Calculations on Li16Hf8WMo7O48 [R3] with r2SCAN+U yield a computed band gap E_g of 3.0 eV.
Calculations on the Mo2Nb3B12(01-15) surface [R-3m] with r2SCAN yield a workfunction of 4.8 eV.